DFT results

## RuNiAl2, thin film exposing the (110) face, ~10 Å thick, outermost Al replaced by Ge
r²SCAN results
density of states within about 0.2 eV of the Fermi energy: 0.316 states/eV per atom

## (110)-oriented β1-NiZn surface [P4/mmm], slab thickness = 9.4 Å
LDA results
density of states within about 0.2 eV of the Fermi energy: 0.482 states/eV per atom

## (10-10)-oriented rhombohedral Co3Cu3Al2 surface [R-3m], slab thickness = 4.7 Å
PBE results
density of states within about 0.2 eV of the Fermi energy: 0.758 states/eV per atom
near-EF spin polarization: -44.12 %
highest spin moment of any atom: 1.373 Bohr magnetons

## YB6 [Pm-3m], (111) surface, 7.1 Å film
r²SCAN results
remark: doubtful
density of states within about 0.2 eV of the Fermi energy: 0.080 states/eV per atom

## (001)-oriented orthorhombic CrNb2CN2 surface [Immm], slab thickness = 4.6 Å
PBEsol results
density of states within about 0.2 eV of the Fermi energy: 0.555 states/eV per atom
near-EF spin polarization: -1.34 %
highest spin moment of any atom: 1.883 Bohr magnetons

## Janus PtSSe, nanosheet, number of layers: 5
LDA results
density of states within about 0.2 eV of the Fermi energy: 0.156 states/eV per atom

## ZrTiSn2 [Pmn21], (100) surface, 6.3 Å film
r²SCAN results
density of states within about 0.2 eV of the Fermi energy: 0.572 states/eV per atom

## YTlGe [Cmcm], (010) surface, 5.2 Å film
PBE results
remark: doubtful
density of states within about 0.2 eV of the Fermi energy: 0.616 states/eV per atom